DFT results

formula	symmetry	system	method	result
Si(111) terminated with 2/3 H and 1/3 SH	-	-	DFT (PBEsol)	grafting energy -0.146 eV per site
caesium hafnium iodide	P-3m1, No. 164	-	r2SCAN+rVV10	magnetic moment 0.00 μB per atom
B2 TiRu	Pm-3m, No. 221	(110) slab	PET-MAD	adsorption energy of whole N2 by a learned potential, which relaxed the structures -1.52 eV
Ca5Sb3F	P63/mcm, No. 193	ion: Ca, by: vacancy, directions: 1	r2SCAN (on a learned potential's structures, which DFT didn't relax again where its forces were small, with any size correction from that potential's own relaxations)	migration barrier for Ca by vacancies 0.72 eV
Rb2Al2As2O7	R-3m, No. 166	-	QSGW with the vertex	band gap by QSGW with the vertex 7.88 eV; least direct gap by QSGW with the vertex 7.94 eV
Li2SrO2	Pnma, No. 62	-	r2SCAN meta-GGA	formation energy -2.29 eV per atom
PtBe5	F-43m	-	HSE06 hybrid DFT	calculated least direct gap 1.08 eV
BaW2P2	I4/mmm	no spin	DFT (PBE)	volume 21.0 Å³ per atom
NaCa2PdH5	I4/mcm, No. 140	-	r2SCAN meta-GGA	formation energy -0.53 eV per atom
GaAs region 1 µm thick with a doping level of 2 × 10¹⁵ cm⁻³	-	-	VASP (mBJ)	breakdown voltage 33.3 V; electrons' ionisation threshold 2.98 eV; electrons' drift velocity at breakdown 0.499 10⁷ cm/s; field at which holes ionise 10⁴ times per cm 0.341 MV/cm
Er5Pt3	I4/mcm	(101) surface	r2SCAN meta-GGA	surface energy 1.07 J/m²
Si-doped GaAs (1×10¹³ cm⁻³) under −0.4% strain	-	-	VASP (r2SCAN)	binding energy 24.7 meV; rms radius 3.90 nm; freeze-out temperature 32.5 K
PdSiI4	I-4, No. 82	-	r2SCAN+rVV10	density 5.04 g/cm³; energy above competing phases 280 meV/atom; cohesive energy 2.64 eV/atom
ScInS3	I41/amd, No. 141	-	r2SCAN meta-GGA	bulk modulus 58 GPa
LaPt2Si2	P4/nmm, No. 129	(101) slab	r2SCAN meta-GGA	work function 2.97 eV
ReRu3Si2	P4/mmm, No. 123	(103) slab	learned potential, on a structure that it relaxed and DFT didn't	adsorption energy of N by a learned potential, which relaxed the structure -1.08 eV; adsorption energy of O by a learned potential, which relaxed the structure -0.87 eV; adsorption energy of N less that of O by a learned potential, which relaxed the structure -0.21 eV
NaCaVO4	Cmcm, No. 63	-	G0W0 from r2SCAN	least direct gap by G0W0 from r2SCAN 6.45 eV; excess of the least direct gap over the band gap by G0W0 from r2SCAN 0.00 eV
SrMgOsO6	P-31c, No. 163	(0001) slab	r2SCAN+rVV10	semilocal ionisation energy 5.16 eV; semilocal electron affinity 3.69 eV
antifluorite lithium polonide	-	interstitial H atom (H_i)	r2SCAN, against HSE06's band edges	defect's donor level, below the conduction-band bottom 1.45 eV; defect's acceptor level, above the valence-band top 1.19 eV; defect's deepest level, from the nearer band edge 1.19 eV
SiC: 4H-SiC with 1 B and 1 N added, and 1 C removed, structure cd8cce	-	-	our DFT code (PBEsol)	energy from the start -1.76 eV
Si: silicon with 3 Cu added and 1 Si removed, in charge state +1, structure 04a200	-	-	r2SCAN meta-GGA	energy from the start -0.54 eV
La2Mg3Ag	P4332, No. 212	-	r2SCAN meta-GGA	density 4.81 g/cm³; energy above competing phases 25 meV/atom; cohesive energy 2.83 eV/atom; states at Fermi level 0.64 per eV per atom
Rh2TiSn	I4/mmm	-	r2SCAN meta-GGA	surface energy of the lowest termination of the easiest face 1.26 J/m²; work function of the lowest termination of the easiest face 4.52 eV
Rh2Te	Cmcm	(010) surface	PET-MAD, on a structure that it relaxed and DFT didn't	adsorption energy of O by a learned potential, which relaxed the structure 2.30 eV; adsorption energy of OH by a learned potential, which relaxed the structure 1.39 eV; adsorption energy of O less that of OH by a learned potential, which relaxed the structure 0.91 eV
CaPb3	Pm-3m, No. 221	(111) slab	r2SCAN+rVV10	surface energy 0.60 J/m²
Ca3Pb2Bi2O12	R-3	-	G0W0 from r2SCAN	calculated band gap by G0W0 2.93 eV
lutetium gallium garnet	Ia-3d, No. 230	-	r2SCAN meta-GGA	volume 11.3 Å³ per atom
LaPt	Fm-3m, No. 225	(100) slab	DFT (PBE)	surface energy 0.64 J/m²
Zr3Mn3BAs2	P-62m, No. 189	-	r2SCAN meta-GGA	magnetic moment 0.92 μB per atom
TiCoCuSn	F-43m	-	r2SCAN meta-GGA	bulk modulus 151 GPa
BaCuBi	P63/mmc, No. 194	(10-12) slab	r2SCAN meta-GGA	barrier to splitting gaseous NH3 in r2SCAN 0.41 eV; barrier to splitting adsorbed NH3 in r2SCAN 1.12 eV; transition-state energy for splitting NH3 in r2SCAN 0.41 eV; adsorption energy of whole NH3 in r2SCAN -0.72 eV; energy of NH3's fragments side by side in r2SCAN -0.52 eV
MoAs2	C2/m	-	r2SCAN meta-GGA	formation energy -0.27 eV per atom